Calculated properties

1. gas-phase DEA reaction ZnHF + e⁻ → ZnH + F⁻: ωB97M-V//ωB97X-D3(BJ) (remark: not checked against measurements) thermodynamic threshold energy at 0 K 2.14 eV